Simulation summary

Formula; Space group; Case; Theory; Remark; Result
hafnium zirconate; Pc; hydrogen-lanthanum pair (H_i–La_Zr), ferroelectric orthorhombic phase with alternating (001) planes of Hf and Zr, q = -1, S = 1/2, near-C1 symmetry; DD-PBE0 on HSE06 geometries; this charge is never the stable one; "integrated spin density summed over all H sites 0.01 electrons; integrated spin density summed over all Hf sites 0.11 electrons; integrated spin density summed over all La sites 0.00 electrons; integrated spin density summed over all O sites 0.30 electrons; integrated spin density summed over all Zr sites 0.58 electrons"
magnesium monoxide; Fm-3m; hydrogen-nitrogen pair (H_i–N_O), net charge -1, electron spin 1/2, roughly Cs local symmetry; DFT-HSE06; this charge is never the stable one; "integrated spin density summed over all H sites 0.51 electrons; integrated spin density summed over all Mg sites 0.02 electrons; integrated spin density summed over all N sites 0.00 electrons; integrated spin density summed over all O sites 0.47 electrons"